DFT results

Calculations on oxygen replacing carbon (O_{C}) (next to 1 Al) in AlC3Y3 in Pmma (1/12 substitution) with DFT (LDA) (remark: doubtful: it includes the strain energy of another functional's geometry) yield a substitution energy E_sub of -5.24 eV. With DFT (r2SCAN), we obtain for sulfur replacing oxygen (S_{O}) (site 3 of 3) in O6Si2Zr in C2/c (1/24 substitution) a substitution energy E_sub of 4.25 eV. With DFT-PBEsol, we obtain for Pb substituting for Bi in FeBi2HfO6 in P21/c (1 in 8) a substitution energy E_sub of -0.79 eV. Calculations on Nb substituting for Hf in Hf2TiS2Se4 in P-3m1 (1 in 8) with rVV10 yield a substitution energy E_sub of 1.57 eV.